Formula & Space group & System & Theory & Remark & Work function Φ [eV] & experimental value \\
\hline
MgRhSi$_2$ (010) surface & Cmcm, No. 63 & 4.5 Å film & HSE12s & - & 4.40 & - \\
PdAuBi$_6$ (11$\bar{2}$0) surface & R$\bar{3}$, No. 148 & 10.5 Å film & r2SCAN meta-GGA & - & 4.09 & - \\
VP4 & - & (001) film, about 8 Å thick, with As for the outermost P & BLYP & doubtful: this method may have relaxed the cell to another structure than the given one & 4.69 & - \\
RuIn$_3$ & - & (100) film, about 7 Å thick, with Ga for the outermost In & DFT (PBEsol) & - & 4.16 & - \\
CrNi2 & I4/mmm & (001) surface, 5.3 Å film & MVS & - & 4.43 & - \\
Ca$_2$AuGe$_2$ (010) surface & C2/m, No. 12 & 4.4 Å film & r²SCAN+SOC & - & 2.98 & - \\
Ni$_3$CuAl$_2$ (101) surface & P4/mmm, No. 123 & 8.2 Å film & r²SCAN+rVV10 & - & 4.27 & - \\
HfPt$_2$Si$_2$ (100) surface & I4/mmm, No. 139 & 5.9 Å film & DFT (PBEsol) & - & 4.75 & - \\
Ag2 Er1 In1 & Fm-3m & (110)-oriented surface, 7.3 Å thin film & DFT (PBEsol) & - & 3.57 & - \\
B2 ScIr (110) surface & - & 13.5 Å film & DFT-LDA & - & 4.09 & - \\
CoCu4Al5 & C2/m & (010) surface, 6.0 Å film & DFT (PBEsol) & - & 4.73 & - \\
Ba5Ga2Bi5 & C2/m & (110) surface, 13.4 Å film & DFT-LDA & - & 2.77 & - \\
AlB2-type ZrB$_2$ (10$\bar{1}$1) surface & P6/mmm, No. 191 & 6.5 Å film & optB88-vdW & - & 4.23 & ZrB2 (P6/mmm): work function 3.7 eV (probably effective work function, thermionic emission) \\
TaRh2Al & I4/mmm & (100) surface, 6.1 Å film & r2SCAN meta-GGA & - & 4.63 & - \\
ZrMo$_2$Se$_4$Te$_2$ & - & neutral Mo vacancy ($\mathrm{V_{Mo}}$) (next to 5 Se and 1 Te) in a sheet, 27-atom cell & DFT (PBEsol) & doubtful & 4.93 & - \\
PdNi$_4$ & - & (110) film, about 8 Å thick ({210} on the underlying cubic axes), with Pt for the outermost Ni & DFT-LDA & - & 5.14 & - \\
B$_3$N$_2$P (100) surface & I$\bar{4}$m2, No. 119 & 5.5 Å film & PBEsol+D3(BJ) & doubtful & 4.46 & - \\
RhCu$_4$Zn$_5$ (110) surface & P4/mmm, No. 123 & 8.3 Å film & rev-vdW-DF2 & - & 4.90 & - \\
HfZrTi$_2$N$_4$ (110) surface & P4mm, No. 99 & 4.4 Å film & DFT-LDA & - & 2.46 & - \\
TeSe & P212121 & (001) surface, 11.0 Å film & DFT-LDA & doubtful & 4.86 & - \\
HgCd2 & I4/mmm & (001) surface, 4.3 Å film & r2SCAN meta-GGA & - & 4.25 & - \\
Mg$_3$La$_3$Pd$_2$In (10$\bar{1}$0) surface & P$\bar{6}$2m, No. 189 & 19.6 Å film & DFT (PBEsol) & - & 2.87 & - \\
Hf$_5$Ga (010) surface & Cmmm, No. 65 & 13.1 Å film & r²SCAN+SOC & - & 4.13 & - \\
ZrTiSn (001) surface & P4/nmm, No. 129 & 7.7 Å film & r2SCAN meta-GGA & - & 3.59 & - \\
CoNi$_3$Si$_4$ (110) surface & Pmc2$_1$, No. 26 & 8.5 Å film & DFT (PBEsol) & - & 4.71 & - \\
RhAu4 & - & (101) film, about 10 Å thick ({531} on the underlying cubic axes), with Ag for the outermost Au & r2SCAN meta-GGA & - & 4.68 & - \\
Au3SbBi2 & - & (100) film, about 14 Å thick ({11-20} on the underlying hexagonal axes) & optB88-vdW & - & 4.41 & - \\
YSc$_4$Pd$_5$ (110) surface & P4/mmm, No. 123 & 9.4 Å film & HISS & - & 3.42 & - \\
SrLa$_7$ (010) surface & Immm, No. 71 & 11.4 Å film & r2SCAN meta-GGA & - & 2.90 & - \\
TaTe$_5$ & Cmcm, No. 63 & sheet, 1 layer & r²SCAN+D3(BJ) & - & 4.12 & - \\
La$_3$ZnIn$_2$ (10$\bar{1}$0) surface & P$\bar{3}$m1, No. 164 & 9.4 Å film & HISS & - & 3.22 & - \\
BaPdInSn$_2$ & - & (100) film, about 10 Å thick (on the ordered crystal's own axes), with Al for the outermost In & HSE06 hybrid DFT & - & 3.63 & - \\